Relaxed structures from a DFT study of one N2 molecule in amorphous Nb2O5

They can include metastable forms, forms that only their symmetry keeps from distorting, and reference structures, such as a clean host or a free molecule. Many lattices were held, and may come from another functional. Learned potentials proposed many of the starting structures, and made any amorphous part.

A cell of the film with one added N2 (2 N, 30 Nb and 75 O atoms), relaxed in r2SCAN+rVV10:
107
Lattice="11.1454 -0.0552 -0.0802 -0.0556 11.7971 -0.0985 -0.0822 -0.0988 11.8725" pbc="T T T"
Nb 3.686 3.133 -0.05
O 1.963 6.663 -0.023
O 8.301 10.371 0.105
N 8.408 2.4 0.237
O 4.604 4.93 0.314
Nb 9.332 8.766 0.711
O 0.233 0.206 0.799
O 2.172 2.288 0.805
Nb 3.6 6.855 0.779
O 5.464 10.459 0.773
O 2.775 11.355 1.137
O 9.51 6.931 1.339
O 7.52 4.879 1.353
O 3.487 8.607 1.359
O 4.876 2.866 1.572
O 0.301 5.16 1.639
Nb 5.818 4.826 1.823
O 7.692 8.605 1.932
O 10.263 9.831 2.046
O 5.412 6.687 2.094
Nb 3.917 10.336 2.134
O 2.903 5.587 2.238
Nb 10.726 11.582 2.536
O 9.352 0.824 2.625
Nb 9.308 5.602 2.631
O 9.5 3.666 2.659
O 7.047 2.081 2.942
O 4.836 0.196 3.001
O 1.294 7.753 3.032
O 1.122 1.089 3.159
Nb 6.621 7.994 3.25
Nb 5.184 1.935 3.345
Nb 1.461 5.823 3.42
O 5.181 9.178 3.367
O 7.754 6.2 3.622
O 2.632 10.043 3.582
O 5.618 4.227 3.655
Nb 8.697 2.457 3.821
O 10.595 6.012 3.843
O 3.429 2.461 4.035
O 1.203 4.06 4.232
Nb 1.641 2.272 4.452
O 10.682 11.274 4.518
Nb 2.118 8.49 4.572
O 7.899 3.714 4.916
O 2.425 6.564 4.871
O 7.253 8.758 4.877
O 10.423 2.105 4.992
O 5.631 6.871 4.972
O 8.204 0.793 5.094
O 5.699 1.644 5.245
Nb 6.464 5.162 5.196
O 0.661 8.798 5.704
O 3.729 8.77 5.733
Nb 5.59 8.752 5.929
Nb 9.971 0.53 5.982
O 1.771 1.395 6.125
O 5.24 4.382 6.333
O 5.9 10.713 6.254
Nb 6.643 0.617 6.446
O 7.667 5.655 6.646
O 9.868 10.46 6.918
O 8.395 0.598 7.421
Nb 0.248 9.377 7.472
O 5.92 8.103 7.581
O 10.899 1.062 7.653
O 1.674 10.498 7.744
O 3.27 2.938 7.793
O 5.867 1.369 8.025
Nb 1.901 1.701 8.032
Nb 4.838 4.09 8.232
Nb 8.152 5.394 8.415
O 0.855 3.257 8.509
O 6.638 3.995 8.531
O 9.312 6.819 8.53
O 0.599 7.917 8.533
O 3.362 0.488 8.628
O 4.383 5.762 8.696
O 9.31 3.84 8.768
Nb 9.158 11.26 8.766
O 3.702 8.603 8.993
O 10.327 9.749 9.205
Nb 3.082 10.31 9.174
O 7.588 10.66 9.284
Nb 10.526 2.562 9.428
O 6.895 6.331 9.531
Nb 5.375 7.458 9.475
Nb 5.078 1.056 9.761
O 4.828 10.884 9.811
O 9.574 0.939 9.958
O 1.182 1.238 10.001
Nb 10.393 7.784 10
O 4.695 3.003 10.069
O 6.222 8.825 10.412
O 10.769 5.961 10.546
O 2.052 10.546 10.63
O 8.715 7.995 10.819
O 6.461 0.674 10.928
O 2.296 4.127 11.039
O 10.864 3.303 11.086
O 4.483 7.063 11.086
O 3.705 1.135 11.223
Nb 6.53 10.514 11.225
N 7.9 2.99 11.348
O 10.978 8.533 11.633
Nb 0.69 4.987 11.736
Nb 1.689 0.52 11.77

A cell of the film with one added N2 (2 N, 30 Nb and 75 O atoms), relaxed in r2SCAN+rVV10:
107
Lattice="11.1454 -0.0552 -0.0802 -0.0556 11.7971 -0.0985 -0.0822 -0.0988 11.8725" pbc="T T T"
O 2.046 6.737 0.13
O 4.707 4.905 0.277
Nb 9.141 8.703 0.556
O 5.566 10.571 0.712
O 0.285 0.226 0.783
O 2.218 2.348 0.847
Nb 3.778 6.826 0.819
N 1.467 9.213 0.982
O 7.635 4.702 1.18
O 2.986 11.464 1.204
O 9.496 6.943 1.337
O 3.844 8.578 1.385
O 4.946 2.81 1.508
O 0.344 5.25 1.687
O 7.472 8.506 1.675
Nb 5.977 4.682 1.753
N 1.076 9.878 1.782
O 9.804 9.896 1.955
O 5.516 6.548 2.075
Nb 4.12 10.389 2.149
O 3.001 5.518 2.257
O 9.412 0.902 2.525
Nb 10.655 11.49 2.456
Nb 9.482 5.594 2.63
O 9.611 3.665 2.674
O 7.117 2.138 2.84
O 5.097 0.115 3.084
O 1.5 7.694 3.082
O 1.111 0.979 3.171
Nb 6.698 7.887 3.191
Nb 5.262 1.92 3.32
Nb 1.606 5.765 3.471
O 7.816 6.073 3.537
O 5.339 9.117 3.457
O 5.669 4.15 3.614
O 2.879 9.974 3.611
Nb 8.749 2.437 3.766
O 3.47 2.33 3.92
O 10.705 6.048 3.877
O 1.26 3.984 4.184
Nb 1.674 2.182 4.402
O 10.642 11.187 4.423
Nb 2.317 8.444 4.614
O 7.438 8.608 4.816
O 7.943 3.655 4.899
O 2.541 6.491 4.945
O 5.722 6.81 4.933
O 8.244 0.747 5.002
O 10.485 2.05 4.971
O 5.787 1.7 5.203
Nb 6.499 5.091 5.153
O 0.808 8.859 5.643
O 3.897 8.706 5.766
Nb 10.005 0.474 5.903
Nb 5.774 8.722 5.864
O 1.799 1.403 6.116
O 6.044 10.688 6.133
O 5.161 4.364 6.239
Nb 6.712 0.613 6.377
O 7.617 5.493 6.673
O 9.796 10.397 6.83
O 8.454 0.684 7.355
Nb 0.208 9.368 7.371
O 6.025 8.105 7.55
O 10.975 0.848 7.601
O 3.043 3.084 7.766
O 1.638 10.454 7.787
O 5.826 1.305 7.923
Nb 1.748 1.731 8.04
Nb 4.631 4.176 8.086
O 0.394 7.832 8.333
O 6.437 3.938 8.482
Nb 7.965 5.226 8.488
O 4.268 5.873 8.529
O 9.178 6.656 8.527
O 3.247 0.597 8.623
O 0.613 3.231 8.554
Nb 9.167 11.283 8.701
O 3.683 8.686 8.964
O 9.107 3.764 9.063
O 10.259 9.72 9.138
O 7.547 10.73 9.106
Nb 3.059 10.391 9.162
Nb 5.327 7.503 9.415
O 6.761 6.264 9.549
Nb 5.075 1.176 9.679
Nb 10.459 2.595 9.709
O 4.824 11.003 9.715
Nb 10.19 7.732 9.823
O 9.542 0.916 9.991
O 4.554 3.069 9.963
O 1.135 1.323 10.102
O 6.133 8.902 10.319
O 10.874 6.034 10.483
O 8.516 7.883 10.693
O 2.102 10.627 10.672
O 6.489 0.824 10.812
O 4.449 7.022 11.012
O 2.281 4.195 11.07
Nb 6.51 10.625 11.078
O 3.739 1.192 11.214
O 10.821 3.398 11.297
O 10.732 8.523 11.495
O 8.201 10.293 11.717
Nb 1.763 0.586 11.818
Nb 3.624 3.077 11.805
Nb 0.756 5.144 11.776

A cell of the film with one added N2 (2 N, 30 Nb and 75 O atoms), relaxed in r2SCAN+rVV10:
107
Lattice="11.1454 -0.0552 -0.0802 -0.0556 11.7971 -0.0985 -0.0822 -0.0988 11.8725" pbc="T T T"
Nb 1.819 0.679 0.022
Nb 3.708 3.196 0.053
O 2.008 6.74 0.089
O 8.347 10.448 0.18
O 4.653 4.98 0.388
Nb 9.367 8.829 0.787
O 0.29 0.248 0.924
O 2.211 2.353 0.93
Nb 3.673 6.907 0.855
O 5.528 10.554 0.864
O 2.836 11.403 1.242
O 7.587 4.787 1.311
O 9.506 6.978 1.378
O 3.577 8.657 1.447
O 4.917 2.919 1.657
O 0.321 5.26 1.726
Nb 5.914 4.847 1.869
O 7.733 8.677 2.007
O 5.49 6.721 2.123
O 10.295 9.883 2.138
Nb 3.984 10.389 2.231
O 2.945 5.643 2.311
O 9.397 0.878 2.703
O 9.556 3.694 2.733
Nb 9.374 5.628 2.663
Nb 10.765 11.627 2.651
O 7.088 2.12 3.026
O 4.883 0.251 3.109
O 1.333 7.822 3.115
O 1.163 1.141 3.28
Nb 6.676 8.019 3.311
Nb 5.224 1.997 3.434
Nb 1.504 5.893 3.476
O 5.242 9.212 3.465
O 7.764 6.189 3.607
O 5.667 4.264 3.712
O 2.694 10.094 3.671
Nb 8.735 2.506 3.902
O 10.613 6.084 3.898
O 3.474 2.504 4.157
O 1.244 4.122 4.28
Nb 1.679 2.339 4.557
O 10.72 11.343 4.629
Nb 2.172 8.544 4.66
O 2.48 6.622 4.933
O 7.325 8.76 4.944
O 7.939 3.766 4.993
O 5.674 6.907 5.029
O 10.457 2.182 5.095
O 8.254 0.843 5.185
O 5.755 1.713 5.335
Nb 6.485 5.197 5.266
O 3.789 8.816 5.806
O 0.722 8.871 5.799
Nb 5.654 8.803 5.983
Nb 10.015 0.615 6.091
O 1.752 1.501 6.257
O 5.966 10.761 6.303
O 5.239 4.429 6.392
Nb 6.689 0.673 6.527
N 10.775 5.225 6.74
O 7.654 5.7 6.736
N 0.706 5.506 6.988
O 9.893 10.536 7.011
O 8.433 0.691 7.519
O 5.974 8.169 7.643
Nb 0.285 9.477 7.551
O 10.907 1.114 7.802
O 1.711 10.596 7.845
O 3.21 3.075 7.893
O 5.895 1.404 8.11
Nb 1.881 1.796 8.174
Nb 4.804 4.197 8.29
Nb 8.141 5.444 8.511
O 6.603 4.071 8.62
O 9.303 6.872 8.639
O 0.596 7.997 8.591
O 0.82 3.32 8.718
O 4.389 5.882 8.732
O 3.37 0.624 8.75
Nb 9.197 11.355 8.87
O 9.255 3.89 8.988
O 3.759 8.734 9.056
O 10.363 9.841 9.302
Nb 3.129 10.436 9.265
O 7.619 10.749 9.361
Nb 5.408 7.568 9.545
Nb 10.495 2.633 9.648
O 6.901 6.403 9.619
Nb 5.148 1.174 9.869
O 4.881 11.012 9.907
O 9.548 1.007 10.128
O 4.675 3.091 10.136
Nb 10.399 7.862 10.061
O 1.18 1.299 10.157
O 6.238 8.929 10.498
O 10.84 6.039 10.585
O 2.109 10.62 10.731
O 8.73 8.084 10.89
O 6.539 0.814 11.038
O 2.3 4.187 11.141
O 4.499 7.122 11.133
O 3.758 1.212 11.34
O 10.828 3.387 11.288
Nb 6.581 10.628 11.31
O 11.003 8.578 11.709
Nb 0.726 5.087 11.818

A cell of the film with one added N2 (2 N, 30 Nb and 75 O atoms), relaxed in r2SCAN+rVV10:
107
Lattice="11.7653 0.346 0.4624 0.3379 11.7713 0.1932 0.4582 0.1955 11.7374" pbc="T T T"
O 2.024 7.238 0.273
O 4.165 9.036 0.553
O 4.386 5.945 0.895
O 6.777 7.784 0.963
Nb 3.663 10.762 0.971
O 4.161 2.111 1.096
O 2.591 4.069 1.188
O 8.567 5.21 1.173
Nb 3.321 7.565 1.558
O 8.664 0.859 1.813
Nb 4.402 4.077 1.755
O 2.114 0.295 1.932
O 11.392 7.339 1.982
O 11.707 11.971 1.96
Nb 2.215 2.195 2.092
O 8.879 7.705 2.062
O 2.345 9.469 2.187
O 4.806 11.013 2.45
O 7.129 3.387 2.691
Nb 0.872 10.514 2.731
O 4.967 7.693 2.824
Nb 7.069 8.176 2.833
O 7.137 10.012 2.773
O 0.568 2.511 2.873
Nb 8.318 4.859 3.032
O 2.232 7.034 3.01
Nb 8.233 1.823 3.244
O 9.618 3.198 3.247
O 3.444 2.841 3.254
O 4.737 5.022 3.359
O 11.191 9.649 3.367
O 6.36 1.072 3.526
O 7.082 6.18 3.487
Nb 10.357 7.919 3.492
O 10.005 5.686 3.687
Nb 6.07 11.181 3.94
O 0.982 4.963 4.176
Nb 11.218 4.156 4.289
O 8.66 8.346 4.397
O 1.049 11.154 4.416
Nb 5.059 6.506 4.522
O 8.731 0.74 4.689
Nb 1.467 6.677 4.78
O 6.165 8.239 4.788
O 11.361 7.498 4.995
O 8.111 4.269 5.073
O 3.415 6.797 5.241
O 4.596 11.411 5.169
O 7.271 10.572 5.381
O 1.4 8.643 5.508
O 10.862 3.6 5.856
O 5.837 5.695 6.025
Nb 7.591 8.537 6.222
Nb 0.777 10.194 6.244
O 10.76 10.821 6.498
Nb 8.816 11.553 6.548
Nb 7.552 4.968 6.615
O 1.284 6.051 6.668
O 8.231 6.766 6.653
O 2.213 11.496 6.816
Nb 4.023 11.754 6.903
O 6.373 3.254 7.064
O 9.376 1.279 7.247
O 8.653 9.689 7.226
O 7.066 0.576 7.303
O 4.036 1.676 7.4
O 6.171 8.41 7.468
O 3.635 4.512 7.628
O 8.559 4.023 7.942
O 3.575 7.261 7.937
O 4.709 10.454 7.959
O 0.811 9.71 8.127
Nb 8.002 2.199 8.165
Nb 4.814 3.25 8.212
Nb 2.207 5.861 8.233
Nb 4.654 8.526 8.679
O 1.561 4.179 9.142
O 5.833 4.886 9.105
O 6.278 2.184 9.372
O 1.254 6.839 9.476
O 3.203 9.362 9.653
O 8.824 1.906 9.794
N 7.615 9.835 9.941
Nb 1.48 10.056 9.871
O 0.872 11.901 9.879
O 3.991 2.897 10.041
O 5.386 7.628 10.123
O 3.581 5.47 10.359
N 8.199 9.027 10.431
Nb 5.734 5.77 10.679
O 7.598 6.193 10.744
Nb 2.398 4.118 10.779
Nb 5.542 1.914 11.165
O 10.48 7.334 11.32
Nb 0.715 0.852 11.442
O 9.832 11.23 11.353
O 5.031 11.985 11.364
Nb 9.135 1.099 11.514
O 0.941 5.141 11.544
O 12.305 9.357 11.472
O 2.412 11.079 11.58
O 10.838 2.065 11.703
O 1.896 2.327 11.736
O 7.176 1.387 11.807
O 5.931 4.075 11.79
Nb 12.388 7.354 11.903
Nb 8.777 7.028 11.991

A cell of the film with one added N2 (2 N, 30 Nb and 75 O atoms), relaxed in r2SCAN+rVV10:
107
Lattice="11.7653 0.346 0.4624 0.3379 11.7713 0.1932 0.4582 0.1955 11.7374" pbc="T T T"
O 2.015 7.257 0.267
O 4.156 9.045 0.54
O 4.388 5.961 0.878
O 6.862 7.878 0.9
Nb 3.661 10.767 0.972
O 4.151 2.128 1.095
O 2.581 4.09 1.19
O 8.599 5.17 1.183
Nb 3.326 7.571 1.553
Nb 4.393 4.092 1.747
O 8.665 0.841 1.802
O 2.124 0.305 1.94
O 11.387 7.338 1.986
O 11.717 11.973 1.976
Nb 2.212 2.204 2.095
O 8.888 7.645 2.101
O 2.354 9.47 2.2
O 4.813 11.005 2.457
O 7.144 3.377 2.694
Nb 0.877 10.51 2.743
O 4.995 7.705 2.782
Nb 7.083 8.184 2.81
O 7.161 10.014 2.786
O 0.57 2.504 2.893
Nb 8.321 4.85 3.049
O 2.246 7.021 2.999
Nb 8.245 1.805 3.236
O 3.441 2.86 3.252
O 9.626 3.185 3.266
O 4.734 5.041 3.342
O 11.205 9.637 3.381
O 6.37 1.064 3.533
O 7.08 6.181 3.474
Nb 10.361 7.907 3.518
O 10.01 5.675 3.714
Nb 6.07 11.178 3.945
O 0.991 4.952 4.185
Nb 11.219 4.145 4.312
O 8.669 8.346 4.408
O 1.062 11.159 4.427
Nb 5.066 6.524 4.508
O 8.746 0.723 4.684
Nb 1.481 6.665 4.78
O 6.169 8.239 4.772
O 11.374 7.485 5.01
O 8.095 4.264 5.071
O 3.426 6.829 5.231
O 4.609 11.417 5.189
O 7.272 10.552 5.382
O 1.408 8.637 5.5
O 10.864 3.59 5.88
O 5.816 5.685 6.004
Nb 7.587 8.538 6.227
Nb 0.773 10.178 6.236
O 10.755 10.783 6.461
Nb 8.82 11.536 6.543
Nb 7.524 4.96 6.609
O 1.31 6.057 6.664
O 8.208 6.752 6.657
O 2.233 11.447 6.844
Nb 4.035 11.752 6.926
O 6.331 3.248 7.054
O 8.637 9.685 7.246
O 7.035 0.584 7.25
O 9.369 1.218 7.283
O 3.994 1.687 7.415
O 6.149 8.406 7.446
O 3.641 4.536 7.62
O 8.529 3.971 7.9
O 3.575 7.279 7.943
O 4.759 10.482 7.995
O 0.77 9.692 8.122
Nb 7.96 2.162 8.155
Nb 4.791 3.258 8.211
Nb 2.216 5.883 8.243
Nb 4.662 8.544 8.685
O 1.591 4.183 9.139
O 5.844 4.892 9.1
N 10.669 5.214 9.094
O 6.256 2.167 9.363
O 1.245 6.858 9.476
O 3.192 9.386 9.63
O 8.792 1.891 9.785
Nb 1.464 10.063 9.845
O 0.894 11.906 9.871
N 10.328 4.702 10.02
O 3.987 2.917 10.054
O 5.397 7.647 10.121
O 3.581 5.493 10.353
Nb 5.746 5.783 10.67
O 7.603 6.22 10.748
Nb 2.397 4.142 10.788
Nb 5.532 1.927 11.167
O 10.447 7.432 11.32
O 9.734 11.183 11.318
O 5.026 11.998 11.371
Nb 0.725 0.848 11.453
Nb 9.105 1.06 11.495
O 0.927 5.17 11.526
O 12.307 9.385 11.483
O 2.414 11.082 11.592
O 10.828 1.999 11.684
O 1.879 2.346 11.746
O 7.163 1.411 11.818
O 5.931 4.091 11.787
Nb 12.388 7.391 11.912
Nb 8.802 6.993 12.023

A cell of the film with one added N2 (2 N, 30 Nb and 75 O atoms), relaxed in r2SCAN+rVV10:
107
Lattice="11.7653 0.346 0.4624 0.3379 11.7713 0.1932 0.4582 0.1955 11.7374" pbc="T T T"
O 2.019 7.247 0.267
O 4.155 9.043 0.538
O 4.387 5.951 0.869
O 6.871 7.866 0.893
Nb 3.655 10.765 0.963
O 4.151 2.121 1.094
O 2.58 4.08 1.185
O 8.594 5.139 1.189
Nb 3.332 7.567 1.555
Nb 4.391 4.088 1.743
O 8.661 0.843 1.811
O 2.121 0.298 1.941
O 11.391 7.337 1.99
O 11.709 11.965 1.974
Nb 2.212 2.197 2.094
O 8.887 7.613 2.106
O 2.352 9.465 2.198
O 4.812 11.005 2.448
O 7.135 3.383 2.719
Nb 0.872 10.502 2.74
O 5 7.696 2.767
Nb 7.083 8.177 2.803
O 7.163 10.008 2.779
O 0.569 2.501 2.888
O 2.25 7.02 2.999
Nb 8.321 4.852 3.065
Nb 8.238 1.808 3.246
O 3.44 2.854 3.252
O 9.621 3.184 3.277
O 4.722 5.044 3.338
O 11.199 9.632 3.379
O 6.36 1.062 3.521
O 7.074 6.18 3.485
Nb 10.36 7.901 3.518
O 10.013 5.672 3.72
Nb 6.065 11.173 3.928
O 0.995 4.957 4.177
Nb 11.226 4.145 4.313
O 8.663 8.354 4.4
O 1.044 11.148 4.425
Nb 5.067 6.518 4.512
O 8.729 0.725 4.69
Nb 1.486 6.668 4.782
O 6.154 8.249 4.761
O 11.375 7.482 5.01
O 8.108 4.271 5.091
O 3.429 6.842 5.231
O 4.607 11.398 5.178
O 7.272 10.566 5.383
O 1.399 8.636 5.507
O 10.881 3.6 5.886
O 5.805 5.669 6.002
Nb 7.565 8.566 6.21
Nb 0.77 10.181 6.245
O 10.75 10.809 6.505
Nb 7.527 4.967 6.627
O 8.167 6.77 6.62
Nb 8.813 11.546 6.556
O 1.333 6.037 6.66
O 2.216 11.482 6.808
Nb 4.022 11.752 6.906
O 6.363 3.242 7.061
O 9.372 1.281 7.241
O 8.625 9.693 7.246
O 7.062 0.575 7.309
O 4.02 1.681 7.394
O 6.138 8.425 7.442
O 3.639 4.513 7.632
O 8.546 4.024 7.945
O 3.579 7.272 7.948
N 10.705 7.742 8.038
O 4.714 10.477 7.988
O 0.826 9.721 8.133
Nb 8 2.195 8.165
Nb 4.808 3.242 8.211
Nb 2.228 5.867 8.25
N 10.221 6.875 8.539
Nb 4.659 8.54 8.69
O 1.554 4.183 9.144
O 5.842 4.896 9.086
O 6.271 2.192 9.375
O 1.253 6.844 9.48
O 3.204 9.366 9.668
O 8.811 1.88 9.794
Nb 1.48 10.06 9.874
O 0.88 11.903 9.885
O 3.981 2.901 10.042
O 5.408 7.638 10.119
O 3.573 5.476 10.339
Nb 5.745 5.775 10.663
Nb 2.388 4.125 10.779
O 7.606 6.193 10.75
Nb 5.532 1.924 11.165
O 10.454 7.383 11.331
O 9.746 11.174 11.338
O 5.018 11.995 11.363
Nb 0.703 0.853 11.453
Nb 9.1 1.05 11.509
O 0.931 5.155 11.54
O 12.296 9.366 11.475
O 2.407 11.08 11.596
O 10.812 2.017 11.699
O 1.877 2.337 11.744
O 7.157 1.388 11.818
O 5.926 4.079 11.78
Nb 12.397 7.373 11.917
Nb 8.804 6.962 12.026

A cell of the film with one added N2 (2 N, 30 Nb and 75 O atoms), relaxed in r2SCAN+rVV10:
107
Lattice="11.7653 0.346 0.4624 0.3379 11.7713 0.1932 0.4582 0.1955 11.7374" pbc="T T T"
O 2.021 7.256 0.27
O 4.154 9.047 0.547
O 4.391 5.957 0.89
O 6.849 7.874 0.895
Nb 3.657 10.769 0.963
O 4.157 2.131 1.103
O 2.585 4.088 1.192
O 8.573 5.171 1.171
Nb 3.319 7.569 1.561
O 8.659 0.826 1.792
Nb 4.399 4.092 1.76
O 2.121 0.306 1.941
O 11.386 7.362 1.979
O 11.722 11.959 1.992
Nb 2.211 2.206 2.096
O 8.887 7.666 2.08
O 2.351 9.467 2.215
O 4.792 11.003 2.478
O 7.109 3.376 2.68
O 4.989 7.706 2.787
Nb 7.078 8.187 2.8
O 7.158 10.02 2.78
Nb 0.89 10.512 2.772
O 0.556 2.502 2.868
Nb 8.29 4.84 3.039
O 2.236 7.015 3.004
Nb 8.226 1.797 3.218
O 9.597 3.187 3.227
O 3.435 2.863 3.259
O 4.732 5.044 3.357
O 11.214 9.646 3.415
O 6.353 1.059 3.52
O 7.073 6.193 3.468
Nb 10.359 7.916 3.507
O 9.996 5.68 3.659
Nb 6.058 11.17 3.937
O 0.994 4.935 4.183
Nb 11.202 4.171 4.252
O 8.665 8.349 4.394
Nb 5.067 6.534 4.518
O 1.098 11.155 4.462
O 8.734 0.724 4.662
Nb 1.474 6.647 4.784
O 6.165 8.258 4.769
O 11.363 7.456 4.994
O 8.079 4.273 5.061
O 3.42 6.826 5.234
O 4.635 11.387 5.23
O 7.292 10.561 5.381
O 1.37 8.613 5.508
O 10.759 3.647 5.806
O 5.831 5.707 6.014
Nb 7.594 8.55 6.217
Nb 0.771 10.161 6.253
O 10.758 10.828 6.484
Nb 8.811 11.546 6.532
Nb 7.545 4.977 6.612
O 8.23 6.765 6.636
O 1.305 6.047 6.674
O 2.297 11.323 6.915
Nb 4.083 11.72 6.972
N 0.818 2.199 7.141
O 6.353 3.263 7.06
O 9.358 1.295 7.207
O 8.648 9.691 7.239
O 7.053 0.58 7.281
O 4.015 1.674 7.429
O 6.162 8.391 7.443
O 3.629 4.524 7.639
O 8.545 4.019 7.935
O 3.593 7.28 7.943
Nb 7.987 2.192 8.148
O 0.71 9.657 8.134
O 4.857 10.494 8.058
Nb 4.802 3.256 8.213
Nb 2.226 5.898 8.25
N 11.75 2.589 8.339
Nb 4.684 8.546 8.692
O 5.832 4.899 9.108
O 1.56 4.233 9.166
O 6.264 2.194 9.372
O 1.258 6.886 9.481
O 3.185 9.393 9.593
O 8.807 1.854 9.769
Nb 1.447 10.039 9.832
O 0.895 11.875 9.89
O 3.979 2.919 10.054
O 5.399 7.655 10.136
O 3.584 5.498 10.363
Nb 5.744 5.783 10.679
O 7.603 6.223 10.739
Nb 2.404 4.143 10.794
Nb 5.543 1.938 11.171
O 10.454 7.386 11.299
O 9.73 11.155 11.323
O 5.038 12.004 11.383
Nb 0.731 0.831 11.471
Nb 9.111 1.037 11.486
O 12.307 9.384 11.502
O 0.936 5.173 11.55
O 2.427 11.074 11.6
O 10.832 1.977 11.681
O 1.875 2.34 11.745
O 7.173 1.415 11.812
O 5.933 4.091 11.791
Nb 12.386 7.384 11.904
Nb 8.8 6.995 12.014

A cell of the film with one added N2 (2 N, 30 Nb and 75 O atoms), relaxed in r2SCAN+rVV10:
107
Lattice="11.7653 0.346 0.4624 0.3379 11.7713 0.1932 0.4582 0.1955 11.7374" pbc="T T T"
O 1.979 7.279 0.304
O 1.7 10.713 0.416
O 4.158 9.008 0.546
O 4.368 5.927 0.888
O 6.836 7.851 0.917
O 4.126 2.106 1.13
Nb 3.645 10.696 1.086
O 2.545 4.058 1.172
O 8.564 5.141 1.197
Nb 3.304 7.554 1.577
O 8.587 0.787 1.758
Nb 4.357 4.072 1.757
O 11.337 0.449 1.977
O 11.363 7.264 1.985
O 2.22 0.31 2.126
Nb 2.175 2.184 2.144
O 8.878 7.636 2.095
O 2.487 9.382 2.386
O 4.87 10.958 2.47
Nb 0.92 10.503 2.603
O 7.135 3.33 2.701
O 5 7.666 2.81
Nb 7.074 8.158 2.823
O 7.184 9.987 2.82
O 0.553 2.489 2.968
O 2.244 6.894 3.004
Nb 8.301 4.812 3.064
Nb 8.245 1.764 3.214
O 9.613 3.146 3.248
O 11.235 9.628 3.219
O 3.409 2.907 3.265
O 4.773 5.01 3.346
O 7.092 6.163 3.498
Nb 10.364 7.924 3.49
O 6.371 1.04 3.576
O 9.982 5.645 3.716
Nb 6.091 11.146 3.988
Nb 11.171 4.129 4.334
O 0.951 4.899 4.265
O 1.069 11.056 4.342
O 8.685 8.323 4.427
Nb 5.074 6.484 4.522
O 8.75 0.679 4.66
Nb 1.488 6.614 4.784
O 6.178 8.205 4.802
O 11.39 7.493 4.96
O 8.067 4.215 5.089
O 3.424 6.753 5.249
O 4.621 11.362 5.228
O 7.282 10.51 5.401
O 1.434 8.571 5.487
O 10.722 3.591 5.884
O 5.831 5.654 6.026
Nb 0.763 10.131 6.12
Nb 7.604 8.482 6.245
O 10.737 10.739 6.357
Nb 8.825 11.499 6.52
Nb 7.523 4.902 6.641
O 1.277 6.055 6.701
O 8.215 6.698 6.683
O 2.229 11.309 6.845
Nb 4.021 11.694 6.955
O 6.29 3.21 7.065
O 6.997 0.554 7.208
O 8.649 9.648 7.249
O 9.338 1.167 7.281
N 0.727 2.141 7.285
O 3.946 1.644 7.418
O 6.16 8.377 7.479
O 3.592 4.507 7.638
O 8.489 3.893 7.961
O 3.582 7.261 7.952
O 0.618 9.594 8.026
O 4.76 10.461 8.061
Nb 7.89 2.078 8.162
Nb 4.744 3.221 8.211
Nb 2.192 5.878 8.267
N 11.666 2.483 8.49
Nb 4.67 8.512 8.702
O 5.789 4.847 9.114
O 1.512 4.238 9.167
O 6.175 2.134 9.381
O 1.267 6.931 9.492
O 3.138 9.337 9.653
Nb 1.366 9.864 9.705
O 8.666 1.634 9.78
O 1.248 11.728 9.936
O 3.891 2.876 10.053
O 5.374 7.61 10.143
O 3.54 5.461 10.377
Nb 5.712 5.732 10.689
Nb 2.356 4.114 10.811
O 7.568 6.171 10.766
Nb 5.407 1.86 11.174
O 10.418 7.334 11.299
O 9.458 10.885 11.367
O 4.756 11.998 11.39
Nb 0.681 0.759 11.514
Nb 8.936 0.79 11.483
O 10.743 1.622 11.516
O 0.893 5.155 11.527
O 12.19 9.35 11.476
O 7.003 1.202 11.793
O 1.782 2.292 11.79
O 5.882 4.033 11.781
Nb 12.35 7.375 11.913
Nb 8.771 6.96 12.03
